First-principles data

## Cr9Ru4 (R-3m)
DFT-r2SCAN results
nearest neighbours (Cr–Cr): 2.19 Å
nearest neighbours (Cr–Ru): 2.66 Å

## RaBiO3 (C2/m)
DFT-r2SCAN results
electrons per atom (filled shells, Bi 6s): 1.4
band centre from the valence band top (filled shells, Bi 6s): -9.01 eV
electrons per atom (filled shells, Bi 6p): 1.2
band centre from the valence band top (filled shells, Bi 6p): -4.82 eV
electrons per atom (filled shells, O 2p): 5.1
band centre from the valence band top (filled shells, O 2p): -2.86 eV

## AgAlSeS (I212121)
DFT-r2SCAN results
field gradient Vzz (Se): 9.63 ×10²¹ V/m²
field gradient's asymmetry (Se): 0.79
field gradient Vzz (S): -5.77 ×10²¹ V/m²
field gradient's asymmetry (S): 0.55
quadrupole coupling size (S): 9.69 MHz
highest NQR line (S): 5.08 MHz

## Ca3Au7Si2 (P2/m)
DFT-r2SCAN results
formation energy: -0.6 eV per atom

## Pd8Al2Te (C2/m)
DFT-r2SCAN results
volume: 16 Å³ per atom

## Y3Pd3Al2 (P63/mcm)
DFT-r2SCAN results
field gradient Vzz (Al): 0.58 ×10²¹ V/m²
field gradient's asymmetry (Al): 0.00
quadrupole coupling size (Al): 2.06 MHz
highest NQR line (Al): 0.618 MHz

## ThIr2Ge2 (P4/nmm)
DFT-r2SCAN results
interband ε2 (0.5 eV): 34
interband ε2 (0.75 eV): 22
interband ε2 (1 eV): 22
interband ε2 (1.25 eV): 23
interband ε2 (1.5 eV): 21
interband ε2 (2 eV): 16

## TaNb2Fe8Al (P3m1)
DFT-r2SCAN results
sizes of spin moments (with spin-orbit coupling, Ta): 0.37 μB
sizes of spin moments (with spin-orbit coupling, Fe): 2.41 μB
net spin moment (with spin-orbit coupling): 15.90 μB per formula unit

## Ag3Sn (P-6m2)
DFT-r2SCAN results
colour CIELAB (L*): 92
colour CIELAB (a*): 2
colour CIELAB (b*): 3
colour CIELAB (C*): 3

## Cr3NiRh4 (I4/mmm)
DFT-r2SCAN results
field gradient Vzz (Ni): -0.87 ×10²¹ V/m²
field gradient's asymmetry (Ni): 0.00
quadrupole coupling size (Ni): 3.42 MHz
highest NQR line (Ni): 1.71 MHz
field gradient Vzz (Rh): 2.63 ×10²¹ V/m²
field gradient's asymmetry (Rh): 0.78

## Sc3Mg2Zr (P4/mmm)
DFT-r2SCAN results
plasma frequency: 3.16 eV
rms Fermi velocity: 3.37 ×10⁵ m/s
resistivity times mean free path: 17.5 ×10⁻¹⁶ Ω m²
lowest plasma frequency: 2.14 eV
highest plasma frequency: 3.56 eV
resistivity times mean free path along best axis: 13.8 ×10⁻¹⁶ Ω m²

## LaMgSn6 (P4/mmm)
DFT-r2SCAN results
electrons per atom (filled shells, La 5d): 2.3
band centre from the Fermi level (filled shells, La 5d): -2.48 eV
electrons per atom (filled shells, La 4f): 0.2
band centre from the Fermi level (filled shells, La 4f): -1.27 eV
electrons per atom (filled shells, Sn 5s): 1.6
band centre from the Fermi level (filled shells, Sn 5s): -6.85 eV